First-principles data

## monoclinic GeSiO4 [P2_1], uniaxial strain ε = +3% along [100]
MS2 results
effective mass of electrons: 0.57 m₀

## triclinic Zr2N2O [P1], uniaxial strain ε = -3% along [001]
DFT (PBE) results
remark: doubtful
effective mass of electrons: 0.93 m₀

## rhombohedral Y2InScO6 [R3]
DFT (PBEsol) results
effective mass of electrons: 0.47 m₀

## tetragonal ZrOS [P4/nmm], +3% uniaxial strain along [110]
DFT (r2SCAN) results
effective mass of electrons: 0.45 m₀

## orthorhombic GeSi2 [Imma], at 4.5 GPa
DFT (LDA) results
remark: doubtful: the gap is so narrow that the bands may be inverted
effective mass of electrons: 0.28 m₀

## orthorhombic WMo3S8 [Imm2]
r2SCAN+rVV10 results
remark: doubtful
effective mass of electrons: 0.63 m₀

## monoclinic InSe
PBE+D3(BJ) results
effective mass of electrons: 0.22 m₀
observed: InSe (phase not stated): electron mass = 0.143 m_e

## orthorhombic ZnMg3S3Se [Pmm2]
GLLB-SC results
effective mass of electrons: 0.28 m₀

## cubic Na2O [Pn-3m]
DFT (LDA) results
effective mass of electrons: 0.22 m₀

## trigonal Ga2SeS [P3m1]
PBE+D3(BJ) results
effective mass of electrons: 0.17 m₀

## orthorhombic ZnCoSiO4 [Imma]
DFT (PBEsol) results
effective mass of electrons: 2.27 m₀

## MgS3 [P-421m]
WC results
effective mass of electrons: 0.31 m₀